Simulation summary

Ni_4 supported on non-terminated Si(100) with a p(2×2) buckled-dimer structure, lowest in energy among the flat-lying isomers
functional: r2SCAN+rVV10
remark: an atom lies within the surface; the lowest form lies wholly beneath the top layer; the flat form may be barely stable, or a saddle; the flat form isn't level
shortest Ni-Ni distance within the cluster: 2.48 Å
shortest distance to a surface Si atom: 2.24 Å
net Bader charge on the cluster: -1.58 e
net Hirshfeld spin moment on the cluster: 0.0 μB
adhesion energy against the free cluster frozen in this shape (positive if bound): 14.77 eV